| Compound | Symmetry | Case | experimental value | Theory | Result |
|---|---|---|---|---|---|
| As1 F3 Mn2 Sr1 | I-4m2 | - | - | r²SCAN | calculated least direct gap 1.35 eV |
| LiBeBN2 | P-421m | - | - | PBE | density 2.02 g/cm³; energy above competing phases 220 meV/atom; cohesive energy 5.23 eV/atom |
| Nb1 Ni1 Te2 | Pmna | - | - | r²SCAN+rVV10 | volume 22.8 Å³ per atom |
| bronze-phase titanium dioxide | - | - | TiO2 (rutile, P42/mnm): exciton binding energy = 6 meV | the Bethe-Salpeter equation (on r²SCAN's bands) | binding energy of the lowest singlet exciton by the Bethe-Salpeter equation 0.728 eV; height of the first bright exciton above the lowest singlet 8 meV; separation of the lowest singlet from the first that isn't dark 8 meV; total oscillator strength of the first bright exciton 0.43 per nm³; best-polarised oscillator strength of the first bright exciton 1.3 per nm³; height of the lowest singlet exciton above the lowest triplet 38.5 meV |
| C1 V3 | I-4 | - | - | r²SCAN | net moment 0.00 μB per atom |
| Ag1 Ga1 S1 Se1 | P2_1/c | - | - | PBE | volume 23.4 Å³ per atom |
| Br7 K1 Mo2 | Cmcm | - | - | r²SCAN+rVV10 | calculated least direct gap 1.89 eV |
| LiNbB3H | Cmcm | - | - | r²SCAN | bulk modulus 111 GPa |
| Ag3F2 | C2/m | - | - | r²SCAN | density 7.46 g/cm³; cohesive energy 3.05 eV/atom |
| Ca1 H4 Mg1 Ni1 | P2_13 | - | - | r²SCAN+rVV10 | volume 10.6 Å³ per atom |
| Fe4 Si4 Th3 | I4/mmm | spin-paired calculation | - | r²SCAN | energy of formation -0.50 eV per atom |
| Al1 Fe4 Ti2 V1 | R-3m | - | - | r²SCAN | volume 12.0 Å³ per atom |
| Al1 Sb1 Te1 | C2/m | - | - | HSE06 with spin-orbit coupling | excess of the least direct gap over the band gap with spin-orbit coupling in HSE06 0.03 eV |
| Co4 Fe1 Pr1 | Cmmm | - | - | r²SCAN | energy of formation 0.01 eV per atom |
| Pb1 Sb2 Te4 | R-3m | - | - | HSE06 with spin-orbit coupling | calculated band gap 0.32 eV |
| LiBC | F-43m | - | - | PBE | net moment 0.00 μB per atom |
| K1 N5 Ta2 Th1 | P4/mmm | - | - | HSE06 | calculated least direct gap 0.68 eV |
| metaboric acid | P4_1 | - | HBO2 (phase not stated): formation enthalpy = -794.25 kJ/mol (298.15 K) | r²SCAN+rVV10 | energy of formation -1.98 eV per atom |
| In1 Sc3 | Pmmn | - | In1 Sc3 (hexagonal, P63/mmc): density = 4.38 g/cm³ | r²SCAN | density 4.47 g/cm³; energy above competing phases 36 meV/atom; cohesive energy 3.97 eV/atom; states at Fermi level 0.66 per eV per atom |
| Al3 Rh2 Sc1 | P4/mmm | - | - | r²SCAN | density 6.08 g/cm³; energy above competing phases 99 meV/atom; cohesive energy 5.18 eV/atom; states at Fermi level 0.48 per eV per atom |
| Lu2 Pb1 Se4 | P2/m | - | - | HSE06 | calculated band gap 2.16 eV |
| Mn1 Ni1 Y1 | P6_3/mmc | - | - | r²SCAN | largest atomic moment 3.56 μB; magnetisation 0.74 T; size of the spin polarisation at Fermi level 34 %; lead of parallel spins over the best other order 45 meV per magnetic atom |
| Cr4BeB4 | Immm | - | - | PBE | volume 8.4 Å³ per atom |
| Bi1 F6 Sr1 | Cmme | - | - | r²SCAN | volume 15.0 Å³ per atom |